DFT results

## Ga2AlAs3 (space group Cm)
DFT-PBEsol results
ΔE_f: -0.35 eV per atom

## HfV2N (space group P4/nmm)
r2SCAN-L results
ΔE_f: -0.96 eV per atom

## Ag2NiSn (space group P4/nmm)
DFT-r2SCAN results
ΔE_f: 0.03 eV per atom

## In2TiF6 (space group P-3m1)
WC results
ΔE_f: -2.76 eV per atom

## TiMo5Ge2 (space group P-4m2)
TPSS results
remark: doubtful: it includes the strain energy of another functional's geometry
ΔE_f: -0.32 eV per atom

## MnFe2PtNi2 (space group P4mm)
SCAN+rVV10 results
remark: doubtful: it includes the strain energy of another functional's geometry
ΔE_f: -0.26 eV per atom

## PtPdGeSi (space group P4mm)
MACE-MPA-0 (machine-learned potential) results
ΔE_f: -0.43 eV per atom

## TiTaIrNi5 (space group Pmm2)
PET-OMat-S (machine-learned potential) results
ΔE_f: -0.45 eV per atom

## Cs6TaNbS8 (space group P-43m)
DFT-PBEsol results
ΔE_f: -1.25 eV per atom

## BePbN2 (space group I-42d)
RPA@r2SCAN results
ΔE_f: 0.08 eV per atom

## TiFe2CoNi (space group P4mm)
DFT-r2SCAN results
remark: doubtful: it includes the strain energy of another functional's geometry
ΔE_f: -0.10 eV per atom

## Fe3Co4Ga2 (space group P-3m1)
DFT-r2SCAN results
remark: doubtful: it includes the strain energy of another functional's geometry
ΔE_f: -0.21 eV per atom

## Mo2Rh3 (space group I4/mmm)
RPA@r2SCAN results
remark: doubtful: it includes the strain energy of another functional's geometry
ΔE_f: 0.07 eV per atom

## CrZn6Ga6 (space group C2/m)
DFT-r2SCAN results
ΔE_f: 0.05 eV per atom

## AgAu2CuIn2 (space group P3m1)
OFR2 results
remark: doubtful: it includes the strain energy of another functional's geometry
ΔE_f: -0.02 eV per atom

## PbOsF6 (space group R-3)
r2SCAN-L results
remark: doubtful: it includes the strain energy of another functional's geometry
ΔE_f: -2.04 eV per atom

## ordered Sn0.5Ge0.5Se (space group P4/mmm)
SevenNet-l3i5 (machine-learned potential) results
ΔE_f: -0.30 eV per atom

## BaPtTeS6 (space group P312)
MS2 results
remark: doubtful: it includes the strain energy of another functional's geometry
ΔE_f: -0.53 eV per atom

## NaCa3Ta2O9 (space group P-3m1)
DFT-HSE06 results
ΔE_f: -2.58 eV per atom

## La3V2O7 (space group I4/mmm)
mBEEF results
remark: not the ground state; doubtful: it includes the strain energy of another functional's geometry
ΔE_f: -3.26 eV per atom

## Zn2Hg3S2Te3 (space group Cm)
DFT-r2SCAN results
ΔE_f: -0.37 eV per atom

## Sn4Ge2S3Te3 (space group P3m1)
mBEEF results
remark: doubtful: it includes the strain energy of another functional's geometry
ΔE_f: -0.16 eV per atom

## Ta2MoS2Se4 (space group P3m1)
PET-OMat-S (machine-learned potential) results
remark: doubtful: it includes the strain energy of another functional's geometry
ΔE_f: -0.78 eV per atom

## CdAl2B6 (space group P6/mmm)
DFT-PBEsol results
ΔE_f: 0.18 eV per atom